Simulation summary

formula  symmetry  system  functional  remark  result
monoclinic Sb4(P2Se6)3  P21/c  bromine on the selenium site, site 4e at 0.43 0.14 0.38  DD-RSH-CAM  -  transition level above valence band (+1/-1) 1.46 eV; transition level below conduction band (+1/-1) 0.76 eV
tetragonal Ca2YW2O8(AsO4)  I41/a  (0 0 1) slab, terminated by 2 O, with Ca beneath  r2SCAN  -  tensile surface stress averaged over directions 0.9 N/m
orthorhombic YF3  -  interstitial cobalt diffusion, neutral, unpaired electrons: 1  HSE06  -  migration barrier (along [0 1 0]) 0.18 eV
zinc-blende GaAs  F-43m  As vacancy  HSE06  v_As can rearrange into a lower defect  transition level above valence band (+3/+1) 0.07 eV; transition level below conduction band (+3/+1) 1.28 eV; transition level above valence band (+1/-1) 0.78 eV; transition level below conduction band (+1/-1) 0.57 eV
rutile GeO2  P42/mnm  Al on Ge's site next to Si on Ge's site  HSE06  -  net spin moment (charge 0) 1 μB; net spin moment (charge -1) 0 μB
monoclinic Cu2Ga2SeS3  C2  nitrogen on the sulfur site, site 2b at 0 0.24 0.5  DD-RSH-CAM  further charges may be stable  transition level above valence band (0/-1) 1.15 eV; transition level below conduction band (0/-1) 1.37 eV
rhombohedral Al2(CN2)3  R-3c  sulfur on the nitrogen site, in equilibrium with the phases into which the crystal would decompose  r2SCAN with HSE06 band edges  -  formation energy with Fermi level in mid gap 2.19 eV
Zn4P6N12S  I-43m  Zn vacancy, in equilibrium with the phases into which the crystal would decompose  r2SCAN with HSE06 band edges  -  formation energy with Fermi level at valence band top (charge +4) 1.47 eV; formation energy with Fermi level at valence band top (charge +3) 1.64 eV; formation energy with Fermi level at valence band top (charge +2) 2.36 eV; formation energy with Fermi level at valence band top (charge -1) 5.67 eV; formation energy with Fermi level at valence band top (charge -2) 7.62 eV